[RPBE on r2SCAN geometries] Nb2N [P-31m], Ge migration by the vacancy mechanism, on Nb's site, paired with a vacancy of Nb (remark: not checked against measurements): binding energy of the solute–vacancy pair (positive values mean binding) = 0.78 eV
[PBEsol on r2SCAN geometries] TaN [P-62m], Ir migration by the vacancy mechanism, on Ta's site, paired with a vacancy of Ta (remark: not checked against measurements; may not be converged with the cell's size): binding energy of the solute–vacancy pair (positive values mean binding) = 0.05 eV
[DFT-r2SCAN] Ti2AlC [P6_3/mmc], In diffusion by exchange with a vacancy, on the Al sublattice, in a pair with one Al vacancy (remark: not checked against measurements): binding energy of the solute–vacancy pair (positive values mean binding) = 0.11 eV
[DFT-r2SCAN] ZrB2 [P6/mmm], Ti diffusion by exchange with a vacancy, on the Zr sublattice, in a pair with one Zr vacancy (remark: not checked against measurements; may not be converged with the cell's size): binding energy of the solute–vacancy pair (positive values mean binding) = 0.06 eV
[PBEsol on r2SCAN geometries] Nb4N3 [I4/mmm], Mg diffusion by exchange with a vacancy, on the Nb sublattice, in a pair with one Nb vacancy (remark: not checked against measurements): binding energy of the solute–vacancy pair (positive values mean binding) = 0.07 eV
[optB86b-vdW on r2SCAN geometries] IrAl [Pm-3m], Rh migration by the vacancy mechanism, on Ir's site, paired with a vacancy of Ir (remark: not checked against measurements): binding energy of the solute–vacancy pair (positive values mean binding) = 0.00 eV
[optB86b-vdW on r2SCAN geometries] Ni2Al3 [P-3m1], Na diffusion by exchange with a vacancy, on the Ni sublattice, in a pair with one Ni vacancy (remark: not checked against measurements; the host rearranges differently round the pair and the lone vacancy; in the lowest pair an atom of Al has filled the Ni vacancy and left its own site empty): binding energy of the solute–vacancy pair (positive values mean binding) = 1.05 eV
[optB86b-vdW on r2SCAN geometries] Al3Sc [Pm-3m], Bi diffusion by exchange with a vacancy, on the Al sublattice, in a pair with one Al vacancy (remark: not checked against measurements): binding energy of the solute–vacancy pair (positive values mean binding) = 0.57 eV
[optB86b-vdW on r2SCAN geometries] MoP [P-6m2], Os migration by the vacancy mechanism, on Mo's site, paired with a vacancy of Mo (remark: not checked against measurements; a structure wasn't relaxed in its final electronic state): binding energy of the solute–vacancy pair (positive values mean binding) = 0.22 eV
[optB86b-vdW on r2SCAN geometries] Mo3Si [Pm-3n], Ni diffusion by exchange with a vacancy, on the Mo sublattice, in a pair with one Mo vacancy (remark: not checked against measurements): binding energy of the solute–vacancy pair (positive values mean binding) = 0.40 eV
[RPBE on r2SCAN geometries] AuAl2 [Fm-3m], Cr migration by the vacancy mechanism, on Al's site, paired with a vacancy of Al (remark: not checked against measurements): binding energy of the solute–vacancy pair (positive values mean binding) = 0.10 eV
[optB86b-vdW on r2SCAN geometries] IrSi [Pnma], Os diffusion by exchange with a vacancy, Ir sublattice, paired with V_Ir, lattice parameters b < a < c (remark: not checked against measurements): binding energy of the solute–vacancy pair (positive values mean binding) = 0.07 eV